Compound & Case & Method & Remark & Bader charge of the Hf atom [e] & Total Bader charge of the ligands [e] & Outward displacement of the Hf atom [Å] & Length of the Hf atom's shortest bond to the surface [Å] & Number of the Hf atom's remaining bonds to the surface \\
\hline
fluorinated m-HfO$_2$(-111), F areal density 18.3 × 10¹⁴ cm⁻² & top Hf atom (originally bonded to 6 F; already out on the surface, 6.3 Å from its lattice site) carrying 3 OiPr (the surface has 3 F fewer), with surface reconstruction, 1.31 nm² surface cell & r2SCAN+rVV10 & includes a rearrangement of the surface; the surface has many rebuilt forms, and lower ones may exist; the surface is metastable, as it has a lower form & 2.70 & -1.72 & -1.17 & 2.15 & 3 \\